Calculated properties

compound; system; theory; remark; result
amorphous InGaZnO4 of low density (5.53 g/cm³); "O atom (bonded to 1 In, 1 Ga and 2 Zn; 2.47 Å from the defect) at an O vacancy holding two H (charge 0; as two H on metals; the missing O was bonded to 4 In; nearest metals In at 2.1 Å, In at 2.3 Å, In at 2.3 Å, In at 2.5 Å and Zn at 3.5 Å)"; HSE06 on r2SCAN geometries; "such values missed their lab check; a learned potential made the glass; the structure isn't a minimum in HSE06"; quadrupole coupling C_Q of ¹⁷O 3.49 MHz
α-quartz SiO2(0001) with 9.7 Q2 silanols (OH groups) per nm²; etch step (*O)2Si(OH)2 + COF2(g) → (*O)2SiF(OH) + COF(OH)(g) (COF2 replacing OH), cell area 1.44 nm²; r2SCAN+rVV10; -; length of the new Si-F bond in the product 1.59 Å
single Ru adatom at a B step of stepped Ru(0001) (triangular microfacet, every third step-edge site being In); -; RPBE; "the same calculation in r2SCAN+rVV10 missed its lab check on barriers; the adatom is metastable, as it's lower once it enters or rearranges the surface; functionals disagree on its spin; the added element's arrangement is assumed"; "hopping barrier on the upper terrace 0.774 eV; hopping barrier along the step's foot 1.030 eV; barrier for descending the step by a hop, from its upper edge 0.731 eV; Ehrlich-Schwoebel barrier by a hop (descent saddle less terrace saddle) 0.284 eV; barrier for descending the step by exchange, from its upper edge 0.282 eV; Ehrlich-Schwoebel barrier by exchange (descent saddle less terrace saddle) -0.165 eV"
OH-covered amorphous HfO2 (6.7 nm⁻²) at a HCl coverage of 5.0 nm⁻²; cell area 1.20 nm²; r2SCAN+rVV10; "a rebuilt layer, which a real surface needn't reach; from a provisional projection; one patch of a glass that a learned potential made"; "mean H-O ICOHP (added H bonded to 1 O) -8.83 eV; mean H-O bond order ICOBI (added H bonded to 1 O) 0.72"